First-principles data

| Formula | Symmetry | Case | Method | Remark | E_f [eV atom⁻¹] |
|---|---|---|---|---|---|
| CdPbSe2 | R-3m | - | DFT (LDA) | doubtful: it includes the strain energy of another functional's geometry | -0.5 |
| BiNa2SbO4 | C2 | C2 order with 67% unlike pairs | DFT (PBE) | - | -1.4 |
| FeGeO3 clinopyroxene | C2/c | - | PBE+U | - | -1.9 |
| Si3CSn2 | P3m1 | - | PET-OMat-S (machine-learned potential) | - | 0.4 |
| Pb4SiGe3 | Pm | - | DFT (PBEsol) | doubtful: it includes the strain energy of another functional's geometry | 0.3 |
| AgKB2H8 | P3m1 | - | DFT (PBEsol) | - | -0.1 |
| Ta5MoC6 | Cmmm | - | LAK | doubtful: it includes the strain energy of another functional's geometry | -0.5 |
| Co2LuF8 | I-42m | - | PBE+U | - | -3.0 |
| AlCuPt6 | P4/mmm | - | DFT (PBE) | doubtful: it includes the strain energy of another functional's geometry | -0.4 |
| TiSiC2 | Cm | - | LAK | doubtful: it includes the strain energy of another functional's geometry | -0.2 |
| CaHgF3 | R3c | - | DFT (r2SCAN) | - | -2.8 |
| CdZnS2 | R-3m | - | PET-OMAD-S (machine-learned potential) | - | -0.5 |
| NiP2TiSe6 | C2 | - | vdW-DF-C09 | - | -0.3 |
| MgKHBr2 | Pmmm | - | DFT (LDA) | - | -1.5 |
| ordered Sn0.5Ge0.25Si0.25 | Pmm2 | - | DFT (LDA) | doubtful: it includes the strain energy of another functional's geometry | 0.1 |
| CuNi | P4/nmm | - | optB88-vdW | doubtful: it includes the strain energy of another functional's geometry | 0.0 |